Simulation summary

Q: What does r²SCAN50 give for a substitutional As impurity at the C site (2-fold site) in K3CuC4N4 [R3c] (1 in 8)?
A: The net spin magnetic moment per cell is 1 μB and the maximum spin magnetic moment on a single atom is 0.562 μB.

Q: What does LDA give for neutral antisite Sn on the Fe sublattice (next to 8 Fe and 3 Sn) in Fe5Sn [P-3m1] (36-atom cell) (remark: doubtful)?
A: The net spin magnetic moment per cell is 59.99 μB.

Q: What does PBEsol give for a neutral vacant O site (next to 1 Mo) in MoIn2SbO8 [Cmmm] (24-atom cell) (remark: not the ground state; doubtful)?
A: The net spin magnetic moment per cell is 0.118 μB and the maximum spin magnetic moment on a single atom is 0.034 μB.

Task: estimate the BLYP result for a neutral vacant Sc site (site 2 of 2) in YSc3Al2N6 [P2/m] (24-atom cell) (remark: doubtful).
Answer: net spin magnetic moment per cell 0.330 μB and maximum spin magnetic moment on a single atom 0.044 μB